rev-vdW-DF2//r²SCAN+rVV10 gives SiH2Cl2 adsorbed on GaN(10-10), with one OH on each top Ga and one H on each top N (coverage 1.01 per nm², reacted: split into SiOH3Cl (with OH from the surface, unbound) and Cl (on Ga), 1 Si-Cl bond opened) (remark: not checked against measurements; other products may be lower) an energy of reactive adsorption from the gas phase, negative for exothermic adsorption of -1.34 eV.
r²SCAN+rVV10 gives a ZrSSe monolayer (S-Zr-Se from the bottom) on HfSe2, the upper layer displaced by 5/12 of the long diagonal of the cell relative to AbC CbA stacking (bottom-up stacking notation with anions in capitals, lattice-matched by strain, the AbC AcB registry lies at 1/3) (remark: not checked against measurements) a total energy relative to the AbC AcB stacking of 6.58 meV per unit cell, a vdW gap d_vdW (atomic plane to atomic plane) of 3.182 Å and an electrostatic potential difference (vacuum above minus vacuum below) of -63.7 mV.
r²SCAN+rVV10 on r²SCAN geometries predicts that one impact of a neutral 50 eV Ar atom on initially bare Si(100), with buckled dimers (p(2×2)), after adding 10.2 Cl per nm² (incident along the normal, aimed at a point 0.1 Å from the middle of the widest gap between the top atoms, on a line that passes 0.29 Å from Cl 1.1 Å below the top and 0.60 Å from Si 3.0 Å below the top, slab at 0 K) (remark: not checked against measurements; the slab is thin for this impact; not converged with the k-mesh; one trajectory, not a mean) has an energy of the relaxed post-impact slab and all outgoing species at rest, relative to the initial slab plus the isolated projectile of 11.08 eV.
G0W0@ωB97X-D3(BJ)//ωB97X-D3(BJ) predicts that gaseous GaH2Ph (name: dihydrido(phenyl)gallium) (remark: not checked against measurements) has an ionisation energy of occupied level 14, counted from the highest, degenerate levels grouped of 23.6 eV, an ionisation energy of occupied level 15, counted from the highest, degenerate levels grouped of 26.0 eV and an ionisation energy of occupied level 16, counted from the highest, degenerate levels grouped of 26.3 eV.
HISS gives a N substitutional on O in m-ZrO2 (O site in a shell of 4 Zr, mean radius 2.21 Å, charge states 0 and -1 with net moments of 1 μB and 0 μB respectively, the 0 state being metastable) (remark: one charge is never the lowest (negative U); this method missed its lab check) an acceptor ionization energy (0/-) of 2.07 eV and a (0/-) defect level below the bottom of the conduction band of 4.06 eV.
DFT (PBEsol) predicts that the band of the twist of CH2 bonded to C and Si (mixed with the rock of CH3 bonded to C; one mode per cell) at the reacting site after the step N-H* + Si(nPr)(OMe)3 → N-Si(nPr)(OMe)2* + MeOH on β-Si3N4(0001) with 6.0 NH2 and 6.0 NH per nm² (1.5 nm² cell) (remark: not checked against measurements; the product may have lower forms) has an IR intensity per cell with the field normal to the surface of 32 km/mol.
PBE0-D3(BJ)/SMD//B3LYP-D4 with no outer waters gives the aqueous conversion of [Mg(NO3)(OH)(H2O)4] (octahedral, singlet, ligand bound by 1 O) to [Mg(NO3)(OH)(H2O)3] (trigonal bipyramidal, singlet, ligand bound by 1 O) (balanced by liquid water; ligand, in any protonation state: nitrate) (remark: not checked against measurements) a change in standard Gibbs free energy at 25 °C of 6.6 kJ mol⁻¹.
HSE06 hybrid DFT gives a pair made of a Fe substitutional on Ga and a H interstitial defect in β-Ga2O3 (space group No. 12) (charge 0, spin 2, on the Ga site with 6 O at a mean 2.00 Å, about C1 symmetry, nucleus: O with 3 Ga at 1.85 to 2.08 Å and 1 Fe at 2.07 Å, 2.07 Å from the atom with the most spin) a ¹⁷O isotropic hyperfine coupling constant of -9.43 MHz, a ¹⁷O anisotropic hfi parameter (A∥ − a)/2 of -1.76 MHz, a ¹⁷O quadrupolar coupling constant C_Q of -3.18 MHz, an asymmetry parameter of the electric-field-gradient (EFG) tensor of 0.84, a site spin magnetisation (Voronoi-cell integration) of 0.052 electrons and a site-projected net spin of s character (PAW sphere) of 0.004 electrons.
rev-vdW-DF2 gives the reaction CH3CH2OH* → CH2CH2OH* + H* on Mo(110) precovered with 1.8 CH2CHCHCH2 per nm² (1.12 nm² cell) (remark: not checked against measurements; the layer has a lower arrangement that the search missed) a reaction energy relative to isolated adsorbed species, without coadsorbate interactions of -0.57 eV.
r²SCAN with HSE06 band edges predicts that a P substitutional on Y in Y3Al5O12 garnet (remark: the host's gap may be too narrow) has a (0/2-) defect level above the top of the valence band of 5.00 eV and a (0/2-) defect level below the bottom of the conduction band of 1.25 eV.
r2SCAN meta-GGA predicts that RuO2 (space group No. 136) (rutile type, shear system (001)[010], other stress components held at zero) has an E_strain at shear strain γ = 21% of 180.6 meV/atom, an E_strain at shear strain γ = 24.5% of 244.9 meV/atom, an E_strain at shear strain γ = 28% of 316.8 meV/atom, an E_strain at shear strain γ = 31.5% of 397.5 meV/atom, an E_strain at shear strain γ = 33.7% of 451.0 meV/atom and an E_strain at shear strain γ = 35% of 487.6 meV/atom.
B3LYP-D4/C-PCM gives the reaction of Si(OH)3-OH with H3PO4 in water that breaks the Si-O bond (no extra explicit waters, [etchant] = 1 mol/L, by an associative mechanism) (remark: this method missed its lab check) a ΔG at 25 °C from the lower to the upper of the two points defining the ωB97M-V barrier of 63.3 kJ mol⁻¹.
r²SCAN+rVV10 predicts that a C atom (in C16H41N4Ta; bonded to 2 H, N and C; one of 6 alike) of reacted Ta(NtBu)(NEt2)3 (turned into C16H41N4Ta (with H2 from the slab, on O)) on amorphous Al2O3 with 7.2 OH groups/nm² (0.45 nm⁻² coverage) (remark: one small patch, and a learned potential made the glass; the surface is metastable, as it has a lower form; other products may be lower) has a C-H bond length (min) of 1.09 Å, a longest C-H bond distance of 1.10 Å, an internuclear distance of the carbon-nitrogen bond of 1.49 Å, a carbon–carbon bond length of 1.52 Å and a vertical position with respect to the top non-H surface atom prior to adsorption of 0.9 Å.
r2SCAN meta-GGA gives Re (space group No. 194) (under (0001)[1-100] shear, all other stress components relaxed) (remark: in r2SCAN the structure is unstable, or nearly so, even before it's strained) an E_strain at shear strain γ = 1.4% of 1.5 meV/atom, an E_strain at shear strain γ = 3.5% of 9.2 meV/atom, an E_strain at shear strain γ = 5.2% of 20.1 meV/atom, an E_strain at shear strain γ = 6.1% of 26.8 meV/atom, an E_strain at shear strain γ = 7% of 34.4 meV/atom and an E_strain at shear strain γ = 7.9% of 42.5 meV/atom.
r²SCAN+rVV10//rev-vdW-DF2 predicts that the bond scission of adsorbed CH3C(O)2CHC(CH)O that gives CH3C(O)2CHC(C)O* and H* on rhodium (100) (remark: not checked against measurements) has a reaction energy relative to isolated adsorbed species, without coadsorbate interactions of -0.11 eV.
r²SCAN+rVV10 predicts that an anatase TiO2 supercell of 16 formula units with 1 Pb substituting for Ti and 2 F for O (lowest-energy configuration found, relaxed to zero stress, space group P-4m2, parent anatase axes with a ≤ b) (remark: this method missed its lab check) has an ω_soft (E ∥ a) of 240 cm^-1, an ω_soft (E ∥ b) of 240 cm^-1, an ω_soft (E ∥ c) of 308 cm^-1, a relative weight of the soft mode in the phonon part of the permittivity (E ∥ a) of 0.22, a soft-mode fraction of the ionic dielectric constant along b of 0.22 and a proportion of the ionic dielectric response along c arising from the soft phonon of 0.43.